{"formula": "B6 Ca1 H2 N6", "sg": "P3, No. 143", "xc": "r2SCAN+rVV10", "density [g/cm³]": 1.93, "energy above competing phases [meV/atom]": 109, "cohesive energy [eV/atom]": 6.06}